DFT results

The reaction Ru(EtCp)2 → Ru(EtCp)* + EtCp* (Ru(EtCp)2 = bis(ethylcyclopentadienyl)ruthenium) on bare amorphous HfO2 (1.19 nm² cell, gas at 10 Pa) was studied in transition-state theory on rev-vdW-DF2//r2SCAN+rVV10 (remark: this method missed its lab check on sticking probabilities; a lower path may exist; crowded by its periodic images; one patch of a glass that a learned potential made; the product can fall back, so it assumes a further step that takes 1 s), where its log10 of the site-normalised net rate (s⁻¹) at 150 °C, parallel reactions not considered equals -15.8, its log10 of the site-normalised net rate (s⁻¹) at 250 °C, parallel reactions not considered equals -12.6, its log10 of the site-normalised net rate (s⁻¹) at 350 °C, parallel reactions not considered equals -11.2 and its log10 of the site-normalised net rate (s⁻¹) at 450 °C, parallel reactions not considered equals -11.4.